Computed values

We ran TASK on interstitial oxygen near the interface between amorphous HfO2 and the underlying amorphous InGaZn4O7 (in a-HfO2, 1.6 Å from interface 2, bonded to 1 O when q = +2 and to 1 Hf + 1 In + 2 Zn when q = -2) (remark: one site in one model; a metastable level in HSE06; the glass itself may hold the carrier; the defect moves or rebonds away from this site; its depth differs with its charge; the same calculation in HSE06 missed its lab check) and found that its (0/-1) charge transition level above the a-InGaZn4O7 VBM is 0.89 eV.

When C_O point defect close to the interface of amorphous Al2O3 on amorphous InGaZn4O7 (d_int = 6.6 Å (in a-InGaZn4O7, from interface #1)) is calculated with HISS (remark: one site in one model; the glass itself may hold the carrier; includes a wider rearrangement of the stack; an unsure charge correction; the same calculation in HSE06 missed its lab check), the (+4/+2) charge transition level above the a-InGaZn4O7 VBM is 2.69 eV.